compound, symmetry, theory, remark, CBM effective mass [mₑ]
K2LiSb, "R3m, #160", HSE06, -, 0.17
Ag3Sc2InSe6, C2/m, HSE06, doubtful, 0.68
Li3InAl2Te6, "I-4, #82", MVS, -, 0.62
ZrHfS3Se, P3m1, rev-vdW-DF2, -, 0.61
MoWO6, "P-1, #2", BEEF-vdW, -, 0.90
TlInRuH6, "P312, #149", r2SCAN, -, 0.53
SrYAgSe3, C2/m, PBEsol, -, 0.37
YScIn2N4, "P4mm, #99", PBEsol, -, 0.28
Cd5HgTe6, "P3m1, #156", r2SCAN, -, 0.07
Zn2GaPN4, "I-4, #82", AM05, -, 0.29
AlGa3P2AsSb, "Pmm2, #25", HISS, doubtful, 0.24
AgCuPbSiTe4, "I-4, #82", HSEsol, doubtful, 0.65